According to r2SCAN, WZnAl2 in I-4m2 has a DOS within ~0.2 eV of E_F of 0.125 states/eV per atom.
According to LDA (VWN), MnFe3Pt in I4mm has a DOS within ~0.2 eV of E_F of 1.318 states/eV per atom, a spin polarisation near the Fermi level of -10.12 % and a largest local magnetic moment (spin contribution) of 2.762 Bohr magnetons.
At the r2SCAN level, Ti2FeIrCo2Al2 in P-4m2 (remark: doubtful) shows a DOS within ~0.2 eV of E_F of 0.233 states/eV per atom, a spin polarisation near the Fermi level of 98.32 %, a G_Hill of 118.4 GPa, an E_VRH of 290.6 GPa, an elastic stiffness coefficient c11 of 349.2 GPa and an elastic stiffness coefficient c12 of 65.78 GPa.
At the r2SCAN level, Sn2ZnN in P63/mmc (remark: doubtful) shows a DOS within ~0.2 eV of E_F of 0.370 states/eV per atom.
According to r2SCAN, CaLaPd2As2 in P-3m1 (-2.25% biaxial strain in the (0001) plane) has a DOS within ~0.2 eV of E_F of 0.218 states/eV per atom, a strain energy of 18.34 meV per atom and a ⟨σ_∥⟩ (tension positive) of -6.156 GPa.
At the HSE06 level, Mo5RuGe2 in P-4m2 shows a DOS within ~0.2 eV of E_F of 0.487 states/eV per atom.
According to WC, HgSiSe in P3m1 (at 3 GPa) has a DOS within ~0.2 eV of E_F of 0.303 states/eV per atom and a Fermi-surface average of v_F of 8.627 10⁵ m/s.
At the PBEsol+SOC level, UPt in Cmcm ((001) biaxial strain, ε_∥ = +3.6%, ε_⊥ = 0) (remark: doubtful) shows a DOS within ~0.2 eV of E_F of 2.498 states/eV per atom and a highest atom-resolved orbital moment m_L in absolute value of 0.866 Bohr magnetons.
According to v2-sregTM, Fe6SnSi in P4/mmm has a DOS within ~0.2 eV of E_F of 0.796 states/eV per atom, a spin polarisation near the Fermi level of -25.00 % and a largest local magnetic moment (spin contribution) of 2.609 Bohr magnetons.
According to r²SCAN-L, SbAl4PAs4 in Imm2 has a DOS within ~0.2 eV of E_F of 0.214 states/eV per atom.
According to HSE06, Mn2Co3Au3 in Pmmm (remark: doubtful: it relaxed to a cell whose proportions differ from the given one's by over 8%) has a DOS within ~0.2 eV of E_F of 0.284 states/eV per atom, a spin polarisation near the Fermi level of -20.22 % and a largest local magnetic moment (spin contribution) of 4.323 Bohr magnetons.
According to r2SCAN, Ag2Si3 in P-3m1 (same cell size and shape as Pt2Si3) has a DOS within ~0.2 eV of E_F of 0.372 states/eV per atom.
According to PBEsol, Sn3Zn2Te5 in R-3m (under 2 GPa pressure) has a DOS within ~0.2 eV of E_F of 0.201 states/eV per atom.
According to HSE06, Mg2Cd3InCu2 in C222 (same cell size and shape as Mg2Cd3AgCu2) (remark: doubtful) has a DOS within ~0.2 eV of E_F of 0.270 states/eV per atom.
According to PBEsol, rhombohedral BaBiO3 in R-3 (+2.4% shear strain between [0001] and [11-20]) has a DOS within ~0.2 eV of E_F of 0.047 states/eV per atom and a τ_shear of 0.659 GPa.
According to LDA, Re3Ir in Pm-3m (-1% (001) biaxial strain) has a DOS within ~0.2 eV of E_F of 0.720 states/eV per atom and a Fermi-surface average of v_F of 5.685 10⁵ m/s.